Calculations on N diffusion along the Σ7 (321)[-111] symmetric tilt grain boundary in bcc Mo with PBEsol (remark: the same calculation in r2SCAN missed its lab check) yield a segregation energy from its most stable site in bulk Mo (negative if bound) of -1.71 eV.